tetragonal AlMoO4 (P-42_1m, #113) was studied in r2SCAN+U, where its modulus of elasticity in shear equals 132.3 GPa and its modulus of elasticity in tension equals 335 GPa.